{"formula": "amorphous In-Ga-Zn oxide (In:Ga:Zn = 4:1:1)", "case": "O atom (bonded to 3 In and 1 Zn; 2.65 Å from the defect) at interstitial H (charge -1; as H on metal; nearest metals In at 1.8 Å, Zn at 2.1 Å, In at 2.6 Å, Zn at 2.8 Å and In at 3.0 Å)", "xc": "LAK on r2SCAN geometries", "remark": "such values missed their lab check; a learned potential made the glass; usually not the lowest form at this charge", "quadrupole coupling C_Q of ¹⁷O [MHz]": 1.91}
{"formula": "amorphous In-Ga-Zn-O (In:Ga:Zn = 3:1:2)", "case": "O atom (bonded to 1 In and 3 Zn at 1.97 to 2.17 Å), defect-free, quenched sample 5", "xc": "DFT (r2SCAN)", "remark": "such values missed their lab check; a learned potential made the glass", "quadrupole coupling C_Q of ¹⁷O [MHz]": 1.73, "field-gradient asymmetry η": 0.64}
{"formula": "amorphous In-Ga-Zn-O (In:Ga:Zn = 1:1:4)", "case": "O atom (bonded to 1 In and 3 Zn; 3.13 Å from the defect) at an O vacancy holding one H (charge -1; as H on metal; the missing O was bonded to 1 In and 3 Zn; nearest metals Ga at 1.5 Å, In at 1.8 Å, Zn at 2.5 Å, Zn at 2.6 Å and Zn at 3.3 Å)", "xc": "DFT (r2SCAN)", "remark": "such values missed their lab check; a learned potential made the glass; metals trap two of the electrons, and in HSE06 such forms are almost never as stable as charge +1", "quadrupole coupling C_Q of ¹⁷O [MHz]": 2.65, "field-gradient asymmetry η": 0.57}
{"formula": "amorphous In-Ga-Zn-O (In:Ga:Zn = 2:1:1)", "case": "O atom (bonded to 1 In, 1 Ga and 2 Zn; 2.95 Å from the defect) at an O vacancy holding one H (charge -1; as H on metal; the missing O was bonded to 3 In and 1 Zn; nearest metals Zn at 1.9 Å, In at 2.2 Å, In at 2.2 Å, In at 2.8 Å and Zn at 3.5 Å)", "xc": "LAK on r2SCAN geometries", "remark": "such values missed their lab check; a learned potential made the glass; it may ionize in a larger cell; metals trap two of the electrons, and in HSE06 such forms are almost never as stable as charge +1", "quadrupole coupling C_Q of ¹⁷O [MHz]": 2.47}
{"formula": "non-crystalline InGaZnO4", "case": "O atom (bonded to 1 Ga and 3 Zn at 1.84 to 2.27 Å), defect-free, quenched sample 7", "xc": "r2SCAN with semicore states", "remark": "such values missed their lab check; a learned potential made the glass", "quadrupole coupling C_Q of ¹⁷O [MHz]": 2.16}
{"formula": "amorphous In-Ga-Zn-O (In:Ga:Zn = 3:1:1)", "case": "O atom (bonded to 3 In and 1 Zn; to 2 In and 1 Zn without the defect; 4.00 Å from the defect) at an O vacancy holding one H (charge -1; as H on metal; the missing O was bonded to 3 In and 1 Ga; nearest metals Ga at 1.7 Å, In at 2.4 Å, In at 2.6 Å, In at 2.9 Å and In at 3.4 Å)", "xc": "DFT (r2SCAN)", "remark": "such values missed their lab check; a learned potential made the glass; it may ionize in a larger cell; metals trap two of the electrons, and in HSE06 such forms are almost never as stable as charge +1; includes a lasting rearrangement of the glass", "quadrupole coupling C_Q of ¹⁷O [MHz]": 2.49, "field-gradient asymmetry η": 0.27}
{"formula": "amorphous In-Ga-Zn-O (In:Ga:Zn = 1:2:1)", "case": "O atom (bonded to 2 Ga and 1 Zn; 3.53 Å from the defect) at an O vacancy holding one H (charge -1; as H on metal; the missing O was bonded to 1 In, 1 Ga and 1 Zn; nearest metals Ga at 1.7 Å, In at 2.1 Å, Zn at 2.5 Å, Ga at 2.9 Å and Ga at 3.1 Å)", "xc": "DFT (r2SCAN)", "remark": "such values missed their lab check; a learned potential made the glass; it may ionize in a larger cell; metals trap two of the electrons, and in HSE06 such forms are almost never as stable as charge +1", "quadrupole coupling C_Q of ¹⁷O [MHz]": 5.08, "field-gradient asymmetry η": 0.70}
{"formula": "amorphous In-Ga-Zn-O (In:Ga:Zn = 5:1:6)", "case": "O atom (bonded to 1 In and 3 Zn; 3.85 Å from the defect) at interstitial H (charge +1; as a hydroxyl; nearest metals Zn at 2.4 Å, Zn at 2.5 Å, In at 2.5 Å, Zn at 2.5 Å and Ga at 2.6 Å)", "xc": "DFT (r2SCAN)", "remark": "such values missed their lab check; a learned potential made the glass", "quadrupole coupling C_Q of ¹⁷O [MHz]": -1.89, "field-gradient asymmetry η": 0.50}